Calculated properties

r2SCAN+rVV10 run on monoclinic fluoranil (space group P21/c) finished: elastic constant (C11) = 20.8 GPa, elastic constant (C12) = 10.4 GPa, elastic constant (C13) = 11.5 GPa, elastic constant (C22) = 25.2 GPa, elastic constant (C23) = 11.3 GPa, elastic constant (C33) = 22.1 GPa